DFT-PBEsol gives La on the Ba site (La_{Ba}) in Ba2Au4Ga3Sb (space group C222, orthorhombic) (1 out of 6) a density of electronic states g(E) within roughly 0.4 eV on either side of the Fermi level of 0.509 states/eV per atom.
MGGAC predicts that Zr5NiSb3 (space group P63/mcm, hexagonal) has a density of electronic states g(E) within roughly 0.4 eV on either side of the Fermi level of 0.629 states/eV per atom.
SCAN+rVV10 predicts that TaAl (space group P63/mmc) has a density of electronic states g(E) within roughly 0.4 eV on either side of the Fermi level of 0.487 states/eV per atom.
DFT-PBEsol gives Ga on the Zn site (Ga_{Zn}) in Y2ZnAl (space group Fm-3m, cubic) (1 out of 8) a density of electronic states g(E) within roughly 0.4 eV on either side of the Fermi level of 0.635 states/eV per atom.